First-principles data

Compound, Case, Functional, Remark, log10 of the uptake selectivity for Mo(110) over SiO2 (ratio of rates) at 250 °C
bare Mo(110) vs. a-SiO2 (4.1 OH/nm²), "initial uptake of MoCl5 after the inhibitor hexafluoroacetylacetone (enol) (100 Pa; a full layer wherever it stays), precursor at 10 Pa", transition-state theory on r²SCAN+rVV10 (no better than guessing on published processes), "this method missed its lab check on sticking probabilities; first steps on ideal surfaces, not a film's selectivity; one patch of a glass that a learned potential made; the slab has a lower form; this approach missed its lab check on selectivity; uptake on Mo(110) is rough; uptake on SiO2 may be too low", -6.1